Computed values

We ran PBEsol on Cu replacing Co in Mn-Fe-Co compound Mn6FeCo in P4/mmm (1-in-4 replacement) (remark: doubtful) and found that its substitution energy is 0.63 eV.
When a neutral Se interstitial in Y4AsSe3 in Cmmm (32-atom host supercell, chemical potentials taken from the elemental phases) is calculated with r2SCAN+SOC (remark: doubtful: it includes the strain energy of another functional's geometry), the defect formation energy is 1.50 eV.
We ran HSE12s+SOC on Pb replacing Bi in Zr-Cu-Bi compound Zr6CuBi2 in P-62m (doped with 25% lead) and found that its density of states within about 0.4 eV of the Fermi level is 0.670 states/eV per atom.
When the Li-Ba-Bi compound Li4BaBi2 in R-3m is calculated with HSE06, the lattice constant a is 4.851 Å, the lattice constant c is 26.69 Å, the density is 5.340 g/cm³, the mean distance to the nearest neighbour is 2.958 Å and the shortest distance between two atoms is 2.823 Å.